Compound	Space group	System	experiment	Theory	Result
hcp zinc metal	P63/mmc	-	plasma energy 10 eV, plasma energy 10.01 eV	N12	DOS near E_F (about ±0.4 eV) 0.252 states/eV per atom; Drude plasma energy ħω_p averaged over directions 8.791 eV; in-plane Drude plasma frequency 8.214 eV; c-axis Drude plasma frequency 9.843 eV; orientationally averaged ρλ figure of merit 8.654 10⁻¹⁶ Ω m²; resistivity–mean free path product in the basal plane 9.700 10⁻¹⁶ Ω m²
WTiMo2Te8	Pmm2	at 1 GPa	-	DFT-LDA	DOS near E_F (about ±0.4 eV) 0.464 states/eV per atom